First-principles data

crystal, space group, system, method, remark, result
"Li-Ti co-doped h-BN-like AlN (8.33% Li, 16.7% Ti of cation sites), constrained to be planar", -, "stress-free, one quasi-random Al36Ti8Li4N48 cell", HSE06 on r2SCAN+rVV10 geometries, this method missed its lab check, calculated Eg (counting any defect levels) 1.98 eV
ZrHfO4, Pc, "gallium atom occupying a hafnium lattice site next to a tungsten atom occupying a hafnium lattice site (Ga(Hf)–W(Hf)), polar orthorhombic phase, Hf and Zr in alternate (001) planes, charge -1, spin 1, about C1 symmetry, nucleus: Zr with 7 O at 2.02 to 2.31 Å, 3.41 Å from the atom with the most spin", DD-PBE0 on HSE06 geometries, hardly checked against measurements for such a metal; the isotropic part is numerically unsure by about 3 MHz; the isotropic part lacks core polarization, isotropic hyperfine parameter a for zirconium-91 -5.69 MHz
NiF2 in its bulk form, P42/mnm, "etch reaction NiF2(s) + H(Me2amd)(g) → NiF(Me2amd)(g) + HF(g) (Me2amd = N,N'-dimethylacetamidinate)", r2SCAN+rVV10, -, "overall reaction energy, normalised to the number of atoms removed 3.09 eV"
a-Ga-Zn-O (cation ratio Ga:Zn = 1:5), -, "O atom (bonded to 4 Zn; 3.64 Å from the defect) at interstitial H (charge +1; as a hydroxyl; nearest metals Zn at 2.3 Å, Zn at 2.5 Å, Zn at 2.5 Å, Zn at 2.6 Å and Zn at 2.7 Å)", HSE06 on r2SCAN geometries, such values missed their lab check; a learned potential made the glass, electric quadrupole coupling constant C_Q of the O-17 nucleus -1.62 MHz
gaseous TeEtF, -, name: ethylfluorotellurium, G0W0@ωB97X-D3(BJ)//ωB97X-D3(BJ), not checked against measurements, "electron binding energy of occupied level 8, numbered downward from the highest with degenerate levels taken together 16.1 eV; electron binding energy of occupied level 9, numbered downward from the highest with degenerate levels taken together 19.3 eV; electron binding energy of occupied level 10, numbered downward from the highest with degenerate levels taken together 21.4 eV; electron binding energy of occupied level 11, numbered downward from the highest with degenerate levels taken together 24.9 eV; electron binding energy of occupied level 12, numbered downward from the highest with degenerate levels taken together 35.5 eV"
the reaction TiCpCl3* → Ti(cyclo[CCHCHCHCH])Cl3* + H* on Al-terminated Al3Ti(110) precovered with 8.6 Cl per nm², -, 1.4 nm² cell, harmonic transition-state theory on rev-vdW-DF2, "this method missed its lab check on clean surfaces' barriers; the surface itself rearranges; the layer rearranges into a higher form than its reference, and a lower one may exist; may include a further rebuilding of the surface; the layer is metastable; may be too fast, as any rise to the separated fragments isn't counted", "common logarithm of the reaction probability per surface collision from the gas phase at 300 °C, layer blocking not included -17.7"
Re(0001) with 1.0 O per nm² on its terrace, -, "etch step *Re + *O → ReO(g) (the Re is an adatom, and takes O from the terrace), 1.05 nm² cell", rev-vdW-DF2//r2SCAN+rVV10, not checked against measurements, reaction energy with the products still adsorbed 1.08 eV; reaction energy with the product kept adsorbed in its lowest-energy geometry found 0.82 eV
isolated Cl2 molecule on an unsupported h-BN monolayer containing a 13-atom pore (three rings around one B) with one H on each of the 9 rim atoms, -, -, RPBE-D3(0) on r2SCAN+rVV10 geometries, r2SCAN+rVV10 missed its lab check on the few such cases measured, physisorption binding energy Eb (negative for a bound state) -0.310 eV